Computed values

Formula & Space group & Functional & Result \\
\hline
AcZn2AlSi & Imm2 & r2SCAN meta-GGA & Ac 6d PDOS per atom integrated over occupied states 2.7; occupied Ac 6d band centre relative to E_F -3.07 eV; Ac 5f PDOS per atom integrated over occupied states 0.5; occupied Ac 5f band centre relative to E_F -3.22 eV; Zn 3d PDOS per atom integrated over occupied states 9.9; occupied Zn 3d band centre relative to E_F -7.80 eV \\
MgMn3TiO8 & #8 & r²SCAN+U & Mn 3d PDOS per atom integrated over occupied states 4.9; occupied Mn 3d band center relative to the valence band maximum -4.08 eV; Ti 3d PDOS per atom integrated over occupied states 1.9; occupied Ti 3d band center relative to the valence band maximum -4.22 eV; O 2p PDOS per atom integrated over occupied states 5.0; occupied O 2p band center relative to the valence band maximum -3.60 eV \\
La2Ni3AgGa4 & P-4m2 & r2SCAN meta-GGA & Ag 4d PDOS per atom integrated over occupied states 9.7; occupied Ag 4d band centre relative to E_F -5.45 eV; Ga 4s PDOS per atom integrated over occupied states 1.2; occupied Ga 4s band centre relative to E_F -6.44 eV; Ga 4p PDOS per atom integrated over occupied states 2.3; occupied Ga 4p band centre relative to E_F -2.59 eV \\
La2MgCoSn & #123 & r2SCAN meta-GGA & Sn 5s PDOS per atom integrated over occupied states 1.5; occupied Sn 5s band centre relative to E_F -6.77 eV; Sn 5p PDOS per atom integrated over occupied states 3.2; occupied Sn 5p band centre relative to E_F -1.34 eV \\
CuTe & #164 & r²SCAN+rVV10 & Cu 3d PDOS per atom integrated over occupied states 9.7; occupied Cu 3d band centre relative to E_F -3.02 eV; Te 5s PDOS per atom integrated over occupied states 1.9; occupied Te 5s band centre relative to E_F -11.30 eV; Te 5p PDOS per atom integrated over occupied states 4.4; occupied Te 5p band centre relative to E_F -2.94 eV \\
GdNi2Sn2 & #129 & r2SCAN meta-GGA & Sn 5s PDOS per atom integrated over occupied states 1.4; occupied Sn 5s band centre relative to E_F -7.96 eV; Sn 5p PDOS per atom integrated over occupied states 3.0; occupied Sn 5p band centre relative to E_F -3.21 eV \\
Sr2PdGa4Ge3 & #115 & r2SCAN meta-GGA & Ge 4s PDOS per atom integrated over occupied states 1.4; occupied Ge 4s band centre relative to E_F -8.86 eV; Ge 4p PDOS per atom integrated over occupied states 3.0; occupied Ge 4p band centre relative to E_F -3.67 eV \\
Y3Cu4Sn2Si2 & #71 & r2SCAN meta-GGA & Sn 5p PDOS per atom integrated over occupied states 3.3; occupied Sn 5p band centre relative to E_F -2.84 eV; Si 3p PDOS per atom integrated over occupied states 3.2; occupied Si 3p band centre relative to E_F -3.06 eV \\
BaCeCuS3 & #63 & r²SCAN+rVV10 & Ba 5p PDOS per atom integrated over occupied states 6.0; occupied Ba 5p band center relative to the valence band maximum -13.90 eV; Ce 5d PDOS per atom integrated over occupied states 1.9; Ce 4f PDOS per atom integrated over occupied states 1.3; occupied Ce 4f band center relative to the valence band maximum -0.30 eV; Cu 3d PDOS per atom integrated over occupied states 9.7 \\
CaTi2Rh2 & #139 & r2SCAN meta-GGA & Ti 3d PDOS per atom integrated over occupied states 2.8; occupied Ti 3d band centre relative to E_F -2.16 eV; Rh 4d PDOS per atom integrated over occupied states 8.4; occupied Rh 4d band centre relative to E_F -3.14 eV \\
SrPd4Si4 & P42/nmc & r2SCAN meta-GGA & Pd 4d PDOS per atom integrated over occupied states 9.3; occupied Pd 4d band centre relative to E_F -4.17 eV; Si 3p PDOS per atom integrated over occupied states 3.0; occupied Si 3p band centre relative to E_F -4.04 eV \\
Cs2CuCrS4 & #15 & r²SCAN+rVV10 & Cs 5p PDOS per atom integrated over occupied states 6.0; occupied Cs 5p band center relative to the valence band maximum -8.44 eV; Cu 3d PDOS per atom integrated over occupied states 9.5; occupied Cu 3d band center relative to the valence band maximum -2.97 eV; Cr 3d PDOS per atom integrated over occupied states 5.0; occupied Cr 3d band center relative to the valence band maximum -3.13 eV \\
RbP2IO8 & #12 & r2SCAN meta-GGA & O 2p PDOS per atom integrated over occupied states 4.9; occupied O 2p band center relative to the valence band maximum -3.28 eV \\
AgAuC4S4O12F12 & #15 & r²SCAN+rVV10 & Ag 4d PDOS per atom integrated over occupied states 9.9; occupied Ag 4d band center relative to the valence band maximum -0.61 eV; Au 5d PDOS per atom integrated over occupied states 8.8; occupied Au 5d band center relative to the valence band maximum -4.56 eV; C 2p PDOS per atom integrated over occupied states 1.4; occupied C 2p band center relative to the valence band maximum -8.99 eV \\
Ag5Au4In & #12 & r2SCAN meta-GGA & Ag 4d PDOS per atom integrated over occupied states 9.9; occupied Ag 4d band centre relative to E_F -4.77 eV; Au 5d PDOS per atom integrated over occupied states 9.8; occupied Au 5d band centre relative to E_F -4.48 eV; In 5s PDOS per atom integrated over occupied states 1.4; occupied In 5s band centre relative to E_F -6.11 eV \\
NbNi9Ga2 & #123 & r2SCAN meta-GGA & Ga 4p PDOS per atom integrated over occupied states 2.5; occupied Ga 4p band centre relative to E_F -4.32 eV \\
V6PtAs & #200 & r2SCAN meta-GGA & V 3d PDOS per atom integrated over occupied states 4.0; occupied V 3d band centre relative to E_F -1.76 eV; Pt 5d PDOS per atom integrated over occupied states 8.7; occupied Pt 5d band centre relative to E_F -4.79 eV; As 4s PDOS per atom integrated over occupied states 1.5; occupied As 4s band centre relative to E_F -12.68 eV \\
Ba2UO2(PO4)2 & #12 & r2SCAN meta-GGA & P 3p PDOS per atom integrated over occupied states 1.1; occupied P 3p band center relative to the valence band maximum -4.59 eV; O 2p PDOS per atom integrated over occupied states 4.9; occupied O 2p band center relative to the valence band maximum -2.38 eV \\
ScHf3 & #44 & r2SCAN meta-GGA & Sc 3d PDOS per atom integrated over occupied states 1.8; occupied Sc 3d band centre relative to E_F -1.22 eV; Hf 5d PDOS per atom integrated over occupied states 3.1; occupied Hf 5d band centre relative to E_F -1.45 eV \\
LaPd3Si & #99 & r2SCAN meta-GGA & Si 3p PDOS per atom integrated over occupied states 2.8; occupied Si 3p band centre relative to E_F -3.71 eV \\
beta-ammonium carbamate (NH4CH2O2N) & - & r²SCAN+rVV10 & C 2p PDOS per atom integrated over occupied states 1.5; occupied C 2p band center relative to the valence band maximum -5.34 eV; H 1s PDOS per atom integrated over occupied states 0.5; occupied H 1s band center relative to the valence band maximum -7.22 eV; O 2p PDOS per atom integrated over occupied states 4.8; occupied O 2p band center relative to the valence band maximum -2.30 eV \\
InGa3Al & #12 & r2SCAN meta-GGA & In 5s PDOS per atom integrated over occupied states 1.3; occupied In 5s band centre relative to E_F -4.28 eV; In 5p PDOS per atom integrated over occupied states 1.4; occupied In 5p band centre relative to E_F -3.65 eV; Ga 4s PDOS per atom integrated over occupied states 1.1; occupied Ga 4s band centre relative to E_F -5.90 eV \\
LaNi9Ge4 & I4/mcm & r2SCAN meta-GGA & La 5d PDOS per atom integrated over occupied states 2.3; occupied La 5d band centre relative to E_F -3.07 eV; La 4f PDOS per atom integrated over occupied states 0.2; occupied La 4f band centre relative to E_F -2.01 eV; Ni 3d PDOS per atom integrated over occupied states 8.9; occupied Ni 3d band centre relative to E_F -2.04 eV \\
Ba2CaZn3Ge4 & #115 & r2SCAN meta-GGA & Ba 5p PDOS per atom integrated over occupied states 6.0; occupied Ba 5p band centre relative to E_F -13.35 eV; Zn 3d PDOS per atom integrated over occupied states 10; occupied Zn 3d band centre relative to E_F -7.19 eV; Ge 4s PDOS per atom integrated over occupied states 1.7; occupied Ge 4s band centre relative to E_F -7.85 eV \\
Y2Ni4Ga3Sn & #115 & r2SCAN meta-GGA & Y 4d PDOS per atom integrated over occupied states 2.0; occupied Y 4d band centre relative to E_F -2.54 eV; Ni 3d PDOS per atom integrated over occupied states 8.9; occupied Ni 3d band centre relative to E_F -1.95 eV; Ga 4s PDOS per atom integrated over occupied states 1.2; occupied Ga 4s band centre relative to E_F -6.84 eV \\
D022 NbAl3 & - & r2SCAN meta-GGA & Nb 4d PDOS per atom integrated over occupied states 4.8; occupied Nb 4d band centre relative to E_F -2.21 eV; Al 3p PDOS per atom integrated over occupied states 2.1; occupied Al 3p band centre relative to E_F -3.84 eV \\
Ti2PdAu & #123 & r2SCAN meta-GGA & Ti 3d PDOS per atom integrated over occupied states 2.9; occupied Ti 3d band centre relative to E_F -1.71 eV; Pd 4d PDOS per atom integrated over occupied states 9.2; occupied Pd 4d band centre relative to E_F -3.79 eV; Au 5d PDOS per atom integrated over occupied states 9.6; occupied Au 5d band centre relative to E_F -5.39 eV \\
Ru(Se2O5)(SeO4) & #9 & r2SCAN meta-GGA & Ru 4d PDOS per atom integrated over occupied states 5.9; occupied Ru 4d band center relative to the valence band maximum -3.40 eV; Se 4p PDOS per atom integrated over occupied states 1.8; occupied Se 4p band center relative to the valence band maximum -6.00 eV; O 2p PDOS per atom integrated over occupied states 4.7; occupied O 2p band center relative to the valence band maximum -3.75 eV \\
LaYGa4 & #119 & r2SCAN meta-GGA & La 5d PDOS per atom integrated over occupied states 2.1; occupied La 5d band centre relative to E_F -1.90 eV; La 4f PDOS per atom integrated over occupied states 0.1; occupied La 4f band centre relative to E_F -1.46 eV; Y 4d PDOS per atom integrated over occupied states 1.9; occupied Y 4d band centre relative to E_F -1.74 eV \\
RaGdMn2O5 & #123 & r²SCAN+U & O 2p PDOS per atom integrated over occupied states 5.1; occupied O 2p band centre relative to E_F -3.85 eV \\
Co2ZnGe & #225 & r2SCAN meta-GGA & Co 3d PDOS per atom integrated over occupied states 8.1; occupied Co 3d band centre relative to E_F -1.83 eV; Zn 3d PDOS per atom integrated over occupied states 9.9; occupied Zn 3d band centre relative to E_F -7.73 eV; Ge 4s PDOS per atom integrated over occupied states 1.4; occupied Ge 4s band centre relative to E_F -10.15 eV \\
YAu3Al7 & #167 & r2SCAN meta-GGA & Y 4d PDOS per atom integrated over occupied states 2.2; occupied Y 4d band centre relative to E_F -2.47 eV; Au 5d PDOS per atom integrated over occupied states 9.5; occupied Au 5d band centre relative to E_F -6.15 eV; Al 3p PDOS per atom integrated over occupied states 2.3; occupied Al 3p band centre relative to E_F -3.84 eV \\